DFT results

When Mo3 S4 Se2 (space group Cm) ((001)-plane biaxial strain: -1.5%) is calculated with GFN1-xTB (tight binding) (remark: doubtful: it relaxed to a cell whose proportions differ from the given one's by over 8%), the hole effective mass (harmonic mean over directions) is 1.107 m_e, the strain-induced change in total energy is 2.440 meV/atom and the ⟨σ_∥⟩ (tension positive) is -1.496 GPa.
When brannerite-type ZnV2O6 ((010)-plane biaxial strain: +3%) is calculated with r²SCAN (remark: doubtful), the hole effective mass (harmonic mean over directions) is 1.500 m_e and the ⟨σ_∥⟩ (tension positive) is 1.865 GPa.